DFT-r2SCAN gives a nanosheet of Fe2Ga2S5 (P-3m1) (number of layers: 1) (remark: not the ground state) a net spin moment of 0.9 μB/atom. DFT-r2SCAN gives a MnCu4In(10-10) slab (P63mc) (film 8.4 angstroms in thickness) a net spin moment of 0.7 μB/atom. DFT-PBEsol predicts that K3CrH6 (Fm-3m) has a net spin moment of 0.3 μB/atom. TM gives CaLa2RhO6 (R-3) a net spin moment of 0.1 μB/atom. DFT-HSE06 gives K2CuO2 (I4/mmm) a net spin moment of 0.2 μB/atom. MS1 gives the (100) surface of TiCrN (P4/nmm) (7.3 Å film) (remark: doubtful) a net spin moment of 0.2 μB/atom. DFT-HSE06 gives NdAuSb2 (P4/nmm) (remark: doubtful: the run may have ended in a false, metastable or unconverged electronic or spin state) a net spin moment of 0.8 μB/atom. DFT-PBEsol predicts that a CrPdAs(010) slab (Pnma) (film 3.8 angstroms in thickness) has a net spin moment of 1.1 μB/atom. DFT-PBEsol gives a Co3Zn(11-20) slab (R-3m) (film 3.8 angstroms in thickness) a net spin moment of 1.2 μB/atom. DFT-r2SCAN gives Pr2NBi (P4/nmm) a net spin moment of 1.0 μB/atom. DFT-PBEsol predicts that a Mn3FeNi2(110) slab (P4/mmm) (film 6.0 angstroms in thickness) (remark: doubtful) has a net spin moment of 1.7 μB/atom. DFT-r2SCAN gives Fe5Ge3 (Im-3m) a net spin moment of 1.4 μB/atom. Experimentally, Fe5Ge3 (B8_2, P63/mmc) has a saturation moment per atom of 1 μB (0 K).